DFT results

Hf2Co (I4/mcm)
functional: PBEsol
resistivity times mean free path, ρλ (in the basal plane): 13.07 10⁻¹⁶ Ω m²
resistivity times mean free path, ρλ (along c): 13.53 10⁻¹⁶ Ω m²
Poisson's ratio (Hill average): 0.393

Sc₂SeP (R3̄m, rhombohedral)
functional: r2SCAN
resistivity times mean free path, ρλ (in the basal plane): 13.19 10⁻¹⁶ Ω m²

AgAuZrHf (P4mm, tetragonal)
functional: r2SCAN
resistivity times mean free path, ρλ (in the basal plane): 13.20 10⁻¹⁶ Ω m²
resistivity times mean free path, ρλ (along c): 17.56 10⁻¹⁶ Ω m²

Zn₂BaSi (R3̄m, rhombohedral), lattice parameters set to BaCu₂Si values
functional: r2SCAN
resistivity times mean free path, ρλ (in the basal plane): 12.45 10⁻¹⁶ Ω m²
resistivity times mean free path, ρλ (along c): 15.35 10⁻¹⁶ Ω m²

AlW (P4/nmm, tetragonal)
functional: PBEsol
resistivity times mean free path, ρλ (in the basal plane): 10.87 10⁻¹⁶ Ω m²
resistivity times mean free path, ρλ (along c): 26.92 10⁻¹⁶ Ω m²

NbZr₂ (I4/mmm, tetragonal)
functional: r2SCAN
resistivity times mean free path, ρλ (in the basal plane): 5.446 10⁻¹⁶ Ω m²
resistivity times mean free path, ρλ (along c): 11.36 10⁻¹⁶ Ω m²

AgBaGe (P6̄m2, hexagonal)
functional: r2SCAN
resistivity times mean free path, ρλ (in the basal plane): 12.98 10⁻¹⁶ Ω m²
resistivity times mean free path, ρλ (along c): 51.90 10⁻¹⁶ Ω m²

PdPt3 (I4/mmm), on the lattice of PdCu3
functional: r2SCAN
resistivity times mean free path, ρλ (in the basal plane): 3.847 10⁻¹⁶ Ω m²
resistivity times mean free path, ρλ (along c): 4.316 10⁻¹⁶ Ω m²